Calculated properties

According to r2SCAN on r2SCAN+rVV10 geometries, an N atom (bonded to 2 C and Si, and to Si of the surface; N-C 1.49 to 1.51 Å, N-Si 2.13 Å, N-surface Si 1.81 Å) of intact adsorbed SiH2(NEt2)2 on bare β-Si3N4 (0001) surface (0.67 nm⁻² coverage) (remark: the surface is metastable, as it has a lower form; partly dissociated, with a bond stretched by over 18%; at best metastable, as a reacted form is lower) has a ground-state QTAIM charge of N of -1.58 e, a QTAIM charge of N in the presence of the core hole, including the hole's charge of -1.36 e and a change in adsorbate Bader electron population from the ground state to the core-hole state (overestimates electron transfer) of 0.20.